DFT results

crystal  symmetry  method  remark  formation energy [eV/atom]  experimental value
Nb<sub>2</sub>VN<sub>3</sub>  P-6m2  DFT (PBEsol)  -  -1.33  -
Pb<sub>2</sub>BiTaO<sub>6</sub>  Pmm2  rev-vdW-DF2  -  -1.85  -
BaSrYTaO<sub>6</sub>  F-43m  DFT (PBE)  -  -3.16  -
tetragonal ZrO<sub>2</sub>  -  MS2  -  -3.55  ZrO2 (phase not stated): formation enthalpy = -1098 kJ/mol (298.15 K)
ZrRu<sub>2</sub>Nb<sub>2</sub>N<sub>5</sub>  Imm2  DFT (PBE)  -  -0.52  -
In<sub>3</sub>Cu<sub>5</sub>O<sub>4</sub>  Pm  SevenNet-l3i5 (machine-learned potential)  doubtful: it relaxed to a cell whose proportions differ from the given one's by over 8%  -0.46  -
Si<sub>3</sub>CSn<sub>2</sub>  P3m1  PET-OMat-S (machine-learned potential)  -  0.36  -
HfTaCSn  Pmm2  DFT (PBE)  -  0.58  -